Simulation summary

| Crystal | Symmetry | Case | Method | Remark | Axial ⁹¹Zr hyperfine coupling b (A∥ = a + 2b) [MHz] |
|---|---|---|---|---|---|
| m-ZrO2 | - | H_i–Va_O center, charge -2, spin 1/2, on the O site with 4 Zr at a mean 2.21 Å, about C1 symmetry, nucleus: Zr with 6 O at 2.11 to 2.29 Å, with the most spin | r2SCAN on HSE06 geometries | hardly checked against measurements for such a metal; the orbital term is left out, and may be large; the isotropic part lacks core polarization; in a test radical the isotropic part was over 25% off the all-electron value | 6.53 |
| ordered Hf0.5Zr0.5O2 | #7 | Va_O, polar orthorhombic phase, Hf and Zr in alternate (001) planes, charge +1, spin 1/2, on the O site with 1 Hf and 2 Zr at a mean 2.11 Å, about C1 symmetry, nucleus: Zr with 6 O at 2.01 to 2.25 Å, 3.94 Å from the atom with the most spin | PBEsol on HSE06 geometries | the isotropic part lacks core polarization | -8.69 |